Within DFT-PBEsol, ordered Sn0.2Ge0.6Si0.2 (Imm2) is found to have a minimum optical phonon frequency ω_min at the Γ point (imaginary modes negative) of 45.92 cm^-1.
Within HSEsol, HfCu2 (P6/mmm) (+2.25% biaxial strain in the (0001) plane) is found to have a minimum optical phonon frequency ω_min at the Γ point (imaginary modes negative) of 111.1 cm^-1.
Within DFT-PBEsol, Sn2GeSTe2 (P3m1) (at 4 GPa) is found to have a minimum optical phonon frequency ω_min at the Γ point (imaginary modes negative) of 58.37 cm^-1.
TiSn2Se6 (C2/m) (-2% (001) biaxial strain) was studied in rVV10, where its minimum optical phonon frequency ω_min at the Γ point (imaginary modes negative) equals -42.19 cm^-1.
ordered Cs1.5Rb0.5NaSb (P3m1) was studied in PET-OMAD-S (machine-learned potential), where its minimum optical phonon frequency ω_min at the Γ point (imaginary modes negative) equals 31.11 cm^-1.
Within rVV10, Mg2Ga2S5 (P-3m1) is found to have a minimum optical phonon frequency ω_min at the Γ point (imaginary modes negative) of 40.57 cm^-1.
Within DFT (r2SCAN), BeAg2PbTe4 (I-42m) is found to have a minimum optical phonon frequency ω_min at the Γ point (imaginary modes negative) of 32.01 cm^-1.
AlB2-type HfB2 (P6/mmm) (-1% uniaxial strain along [1-100]) was studied in PET-OMAD-S (machine-learned potential), where its minimum optical phonon frequency ω_min at the Γ point (imaginary modes negative) equals 411.7 cm^-1.
Within DFT-PBEsol, Ca2RhLiN (P4/mmm) is found to have a minimum optical phonon frequency ω_min at the Γ point (imaginary modes negative) of 58.48 cm^-1.
ordered Ga0.75Al0.25As0.75Sb0.25 (R3m) was studied in GAM, where its minimum optical phonon frequency ω_min at the Γ point (imaginary modes negative) equals 41.71 cm^-1.
Within DFT (r2SCAN), RbSnP (R3m) is found to have a minimum optical phonon frequency ω_min at the Γ point (imaginary modes negative) of 63.78 cm^-1, a lattice thermal conductivity (κxx + κyy + κzz)/3 at 300 K of 3.860 W m⁻¹ K⁻¹, a lattice contribution to the thermal conductivity normal to the c axis at 300 K of 4.660 W m⁻¹ K⁻¹, a lattice thermal conductivity in the c direction at 300 K of 2.262 W m⁻¹ K⁻¹ and an isotropic average of the lattice thermal conductivity tensor at 300 K in the absence of isotopic disorder of 4.011 W m⁻¹ K⁻¹.
tetragonal double perovskite Sr2CdWO6 (I4/m) (at 6 GPa) was studied in r2SCAN+D3(BJ)-ATM, where its minimum optical phonon frequency ω_min at the Γ point (imaginary modes negative) equals -68.76 cm^-1, its mean electronic dielectric constant ε∞ equals 4.354, its isotropically averaged refractive index n(λ → ∞) equals 2.087 and its linear birefringence (e-ray index minus o-ray index) equals 0.011.